Nb2CAs MAX phase (10-10) | DFT (r2SCAN) (remark: on (10−10), with the saddle 0.11 eV below the gas) | ΔE‡_diss from H2O(g) (r²SCAN) 0.00 eV
Ta4FeSi (211) (P4/mcc) | DFT (r2SCAN) (remark: on (211), with the saddle 0.93 eV below the gas) | ΔE‡_diss from H2O(g) (r²SCAN) 0.00 eV
Hf4TiN4 (001) (I4/m) | DFT (r2SCAN) (remark: on (001), with the saddle 0.20 eV below the gas) | ΔE‡_diss from H2O(g) (r²SCAN) 0.00 eV
HfMoN (001) (P4/nmm) | DFT (r2SCAN) (remark: on (001), with the saddle 0.36 eV below the gas) | ΔE‡_diss from H2O(g) (r²SCAN) 0.00 eV
rock-salt TiC (Fm-3m), (100) surface | DFT (r2SCAN) (remark: on (100), with the saddle 0.03 eV below the gas) | ΔE‡_diss from H2O(g) (r²SCAN) 0.00 eV
Zr4Pt2N (111) (Fd-3m) | DFT (r2SCAN) (remark: on the Zr3Pt side of (111), with the saddle 0.94 eV below the gas) | ΔE‡_diss from H2O(g) (r²SCAN) 0.00 eV
HfTi2AlN (010) (Cmcm) | DFT (r2SCAN) (remark: on (010), with the saddle 0.97 eV below the gas) | ΔE‡_diss from H2O(g) (r²SCAN) 0.00 eV
Mn13Ge2 (P-1), (001) surface | DFT (r2SCAN) (remark: on (001), with the saddle 0.27 eV below the gas) | ΔE‡_diss from H2O(g) (r²SCAN) 0.00 eV
DyRhGa5 (112) (P4/mmm) | DFT (r2SCAN) (remark: on (112), with the saddle 0.10 eV below the gas) | ΔE‡_diss from H2O(g) (r²SCAN) 0.00 eV
Hf2Co3Ni4 (001) (C2/m) | DFT (r2SCAN) (remark: on (001), with the saddle 0.32 eV below the gas) | ΔE‡_diss from H2O(g) (r²SCAN) 0.00 eV
ZrVW (Imma), (121) surface | DFT (r2SCAN) (remark: on (121), with the saddle 0.85 eV below the gas) | ΔE‡_diss from H2O(g) (r²SCAN) 0.00 eV
CaTm2Se4 (111) (P2/m) | DFT (r2SCAN) (remark: on (111), with the saddle 0.32 eV below the gas) | ΔE‡_diss from H2O(g) (r²SCAN) 0.00 eV
1T-RhTe2 (0001) | DFT (r2SCAN) (remark: on (0001), next to Te) | ΔE‡_diss from H2O(g) (r²SCAN) 1.64 eV | H2O dissociation barrier relative to the adsorbed molecule at the r2SCAN level 1.75 eV | transition-state (TS) energy for H2O splitting at the r2SCAN level 1.639 eV | dissociative chemisorption energy of H2O with fragments on neighbouring sites at the r²SCAN level 1.25 eV
La5Sb3 (0001) (P63/mcm) | DFT (r2SCAN) (remark: on the LaSb side of (0001), with the saddle 0.64 eV below the gas) | ΔE‡_diss from H2O(g) (r²SCAN) 0.00 eV
tetragonal Mn2B (110) | DFT (r2SCAN) (remark: on the second side of (110)) | ΔE‡_diss from H2O(g) (r²SCAN) 0.00 eV
TiNbC2 (01-18) (R-3m) | DFT (r2SCAN) (remark: on (01−18), with the saddle 0.12 eV below the gas) | ΔE‡_diss from H2O(g) (r²SCAN) 0.00 eV
Zr3GeSi (131) (Cmmm) | DFT (r2SCAN) (remark: on (131), with the saddle 1.14 eV below the gas) | ΔE‡_diss from H2O(g) (r²SCAN) 0.00 eV
NbW4 (C2/m), (40-1) surface | DFT (r2SCAN) (remark: on (40−1), with the saddle 0.36 eV below the gas) | ΔE‡_diss from H2O(g) (r²SCAN) 0.00 eV
Hf4GaC2 (0001) (R-3m) | the study of a molecule's splitting in DFT (r2SCAN, on a path from the gas that only a learned potential relaxed) (remark: on (0001)) | ΔE‡_diss from H2O(g) (r²SCAN) 0.00 eV
DyNi4In6 (10-10) (P-6m2) | DFT (r2SCAN) (remark: on the Dy side of (10−10), with the saddle 0.41 eV below the gas) | ΔE‡_diss from H2O(g) (r²SCAN) 0.00 eV
La2Ir3Ge5 (Ibam), (010) surface | DFT (r2SCAN) (remark: on (010), with the saddle 0.28 eV below the gas) | ΔE‡_diss from H2O(g) (r²SCAN) 0.00 eV
Ta7Nb5 (Cmmm), (131) surface | DFT (r2SCAN) (remark: on the Ta2Nb side of (131), with the saddle 0.75 eV below the gas) | ΔE‡_diss from H2O(g) (r²SCAN) 0.00 eV
Pd6S (11-22) (P-31c) | DFT (r2SCAN) (remark: on (11−22), next to Pd) | ΔE‡_diss from H2O(g) (r²SCAN) 0.44 eV | H2O dissociation barrier relative to the adsorbed molecule at the r2SCAN level 1.18 eV | transition-state (TS) energy for H2O splitting at the r2SCAN level 0.439 eV | dissociative chemisorption energy of H2O with fragments on neighbouring sites at the r²SCAN level -0.31 eV
Nd5Te6 (10-1) (C2/m) | DFT (r2SCAN) (remark: on (10−1), O next to Nd, H to Te) | ΔE‡_diss from H2O(g) (r²SCAN) 0.45 eV | H2O dissociation barrier relative to the adsorbed molecule at the r2SCAN level 1.26 eV | transition-state (TS) energy for H2O splitting at the r2SCAN level 0.448 eV | dissociative chemisorption energy of H2O with fragments on neighbouring sites at the r²SCAN level 0.29 eV
WFeB (Pnma), (210) surface | DFT (r2SCAN) (remark: on (210), with the saddle 0.20 eV below the gas) | ΔE‡_diss from H2O(g) (r²SCAN) 0.00 eV
ScIn2 (131) (Cmmm) | DFT (r2SCAN) (remark: on (131), with the saddle 0.40 eV below the gas) | ΔE‡_diss from H2O(g) (r²SCAN) 0.00 eV
V3N2 (11-23) (R-3c) | DFT (r2SCAN) (remark: on (11−23), with the saddle 1.00 eV below the gas) | ΔE‡_diss from H2O(g) (r²SCAN) 0.00 eV
LaRu4B4 (110) (P42/n) | DFT (r2SCAN) (remark: on (110), with the saddle 0.76 eV below the gas) | ΔE‡_diss from H2O(g) (r²SCAN) 0.00 eV
TaCo2B4 (112) (Immm) | DFT (r2SCAN) (remark: on (112), with the saddle 0.24 eV below the gas) | ΔE‡_diss from H2O(g) (r²SCAN) 0.00 eV
Li3Cu13 (111) (Amm2) | DFT (r2SCAN) (remark: on the LiCu3 side of (111), with the saddle 0.50 eV below the gas) | ΔE‡_diss from H2O(g) (r²SCAN) 0.00 eV
L12 TiPt3 (111) (Pm-3m) | DFT (r2SCAN) (remark: on (111), with the saddle 0.46 eV below the gas) | ΔE‡_diss from H2O(g) (r²SCAN) 0.00 eV
Ti2In2N (R-3m), (0001) surface | DFT (r2SCAN) (remark: on (0001), next to In) | ΔE‡_diss from H2O(g) (r²SCAN) 0.75 eV | H2O dissociation barrier relative to the adsorbed molecule at the r2SCAN level 1.00 eV | transition-state (TS) energy for H2O splitting at the r2SCAN level 0.751 eV | dissociative chemisorption energy of H2O with fragments on neighbouring sites at the r²SCAN level 0.00 eV